Simulation summary

Crystal	Symmetry	Case	Method	Formation energy E_f [eV]
Zr4TiC5	C2/m	neutral C vacancy (next to 2 Ti and 4 Zr), 30-atom cell, from the pure elements	DFT-PBEsol	0.82